According to r2SCAN, the (213̄1) face of Sr₃Ga₃Ge₂TaO₁₄ [P321, trigonal] has a γ_surf of 1.22 J/m^2. According to r2SCAN, the (011) face of IrRhSb [Pnma, orthorhombic] has an electron work function of 4.63 eV. According to r2SCAN, Nb₃Tl₄NaO₁₄ [R3̄m, rhombohedral] has a magnetic moment per atom of 0.00 μB/atom. According to r2SCAN, against HSE06's band edges, a N substitutional on O (N_O) in Sc₂Ca₂O₅ [Pnma, orthorhombic] has a donor transition level below the conduction band minimum of 3.93 eV, an acceptor level position above Ev of 1.96 eV and a depth of the deepest energy level introduced by nitrogen of 1.96 eV.